Simulation summary

* a-Ti₀.₆₁Zr₀.₃₉O₂: r2SCAN+rVV10 (remark: a learned potential made the glass) electronic dielectric constant 5.21, static dielectric constant κ 28.4
* a-SiYOxNy (Si:Y = 61:39, O:N = 80:20): r2SCAN+rVV10 (remark: a learned potential made the glass) electronic dielectric constant 3.26, static dielectric constant κ 10.6
* amorphous Si95Sr5 oxynitride with 93% N: r2SCAN+rVV10 (remark: a learned potential made the glass) electronic dielectric constant 4.00, static dielectric constant κ 8.65
* amorphous Zr55Y45 oxide: r2SCAN+rVV10 (remark: a learned potential made the glass) electronic dielectric constant 4.31, static dielectric constant κ 19.3
* a-Ti₀.₆₁Hf₀.₃₁Pb₀.₀₈O₁.₉₂: r2SCAN+rVV10 (remark: a learned potential made the glass) electronic dielectric constant 5.13, static dielectric constant κ 29.9
* a-Hf₀.₄₁Zr₀.₃₂Al₀.₂₇O₁.₈₆₅: r2SCAN+rVV10 (remark: a learned potential made the glass) electronic dielectric constant 4.16, static dielectric constant κ 18.1
* a-Zn₀.₇₄Mg₀.₁₅Zr₀.₁₁O₁.₁₁: r2SCAN+rVV10 (remark: a learned potential made the glass) electronic dielectric constant 3.99, static dielectric constant κ 13.5
* a-Si₀.₄₃La₀.₂₄Nb₀.₁₉Bi₀.₁₄O₁.₉₀₅: r2SCAN+rVV10 (remark: a learned potential made the glass) electronic dielectric constant 3.50, static dielectric constant κ 15.1
* a-SiAlCaOxNy (Si:Al:Ca = 62:27:11, O:N = 63:37): r2SCAN+rVV10 (remark: a learned potential made the glass) electronic dielectric constant 3.10, static dielectric constant κ 8.02
* amorphous Si67Al33 oxynitride with 37% N: r2SCAN+rVV10 (remark: a learned potential made the glass) electronic dielectric constant 3.05, static dielectric constant κ 7.09
* amorphous Si91B9 oxynitride with 85% N: r2SCAN+rVV10 (remark: a learned potential made the glass) electronic dielectric constant 3.82, static dielectric constant κ 7.72
* a-AlSiOxNy (Al:Si = 56:44, O:N = 56:44): r2SCAN+rVV10 (remark: a learned potential made the glass) electronic dielectric constant 3.29, static dielectric constant κ 8.21
* a-Ta₀.₅₁Ti₀.₂₈Al₀.₁₆Nb₀.₀₅O₂.₂: r2SCAN+rVV10 (remark: a learned potential made the glass) electronic dielectric constant 4.30, static dielectric constant κ 18.8
* a-Ta₀.₉₃Ti₀.₀₇O₂.₄₆₅: r2SCAN+rVV10 (remark: a learned potential made the glass) electronic dielectric constant 4.38, static dielectric constant κ 21.2
* a-Si–C–H (31 at.% Si, 35 at.% C and 34 at.% H, ρ = 2.326 g/cm³): r2SCAN+rVV10 (remark: a learned potential made the glass) electronic dielectric constant 5.63, static dielectric constant κ 8.24
* amorphous As30Ge11Te43S16: r2SCAN+rVV10 (remark: a learned potential made the glass) electronic dielectric constant 12.6, static dielectric constant κ 19.4
* a-Ge₂₅Sb₂₀Si₇Te₄₈: r2SCAN+rVV10 (remark: a learned potential made the glass) electronic dielectric constant 18.7, static dielectric constant κ 35.1
* a-H₃₅N₂₅O₁₀Si₃₀ (ρ = 2.206 g/cm³): r2SCAN+rVV10 (remark: a learned potential made the glass) electronic dielectric constant 3.34, static dielectric constant κ 5.81
* a-Si–C–N–H (43 at.% Si, 21 at.% C, 27 at.% N and 9 at.% H, ρ = 2.429 g/cm³): r2SCAN+rVV10 (remark: a learned potential made the glass) electronic dielectric constant 5.23, static dielectric constant κ 8.91
* a-Ge₁₉Se₈₁: r2SCAN+rVV10 (remark: a learned potential made the glass) electronic dielectric constant 6.48, static dielectric constant κ 8.38
* a-Zr₀.₅Ti₀.₃₃Bi₀.₁₇O₁.₉₁₅: r2SCAN+rVV10 (remark: a learned potential made the glass) electronic dielectric constant 5.12, static dielectric constant κ 29.8
* a-Bi₀.₅₉Nb₀.₄₁O₁.₉₁: r2SCAN+rVV10 (remark: a learned potential made the glass) electronic dielectric constant 5.00, static dielectric constant κ 32.6
* a-Ti₀.₆₉Nb₀.₂Si₀.₀₆La₀.₀₅O₂.₀₇₅: r2SCAN+rVV10 (remark: a learned potential made the glass) electronic dielectric constant 5.03, static dielectric constant κ 27.1
* a-Ta₀.₇La₀.₃O₂.₂: r2SCAN+rVV10 (remark: a learned potential made the glass) electronic dielectric constant 4.26, static dielectric constant κ 21.1
* amorphous Si73Al27 oxynitride with 63% N: r2SCAN+rVV10 (remark: a learned potential made the glass) electronic dielectric constant 3.54, static dielectric constant κ 7.91
* a-Si₀.₆₅Al₀.₁₃Y₀.₁₃B₀.₀₉O₁.₈₂₅: r2SCAN+rVV10 (remark: a learned potential made the glass) electronic dielectric constant 2.40, static dielectric constant κ 5.82
* a-SiMgOxNy (Si:Mg = 64:36, O:N = 37:63): r2SCAN+rVV10 (remark: a learned potential made the glass) electronic dielectric constant 3.49, static dielectric constant κ 9.21
* amorphous La59Al31Hf10 oxide: r2SCAN+rVV10 (remark: a learned potential made the glass) electronic dielectric constant 3.80, static dielectric constant κ 19.9
* amorphous As30Se50Te20: r2SCAN+rVV10 (remark: a learned potential made the glass) electronic dielectric constant 9.86, static dielectric constant κ 15.2
* amorphous In79Zn11Al10 oxide: r2SCAN+rVV10 (remark: a learned potential made the glass) electronic dielectric constant 4.37, static dielectric constant κ 16.7
* a-Al₀.₅Hf₀.₅O₁.₇₅: r2SCAN+rVV10 (remark: a learned potential made the glass) electronic dielectric constant 3.71, static dielectric constant κ 13.8
* a-Al₀.₇₆Ta₀.₂₄O₁.₇₄: r2SCAN+rVV10 (remark: a learned potential made the glass) electronic dielectric constant 3.24, static dielectric constant κ 10.5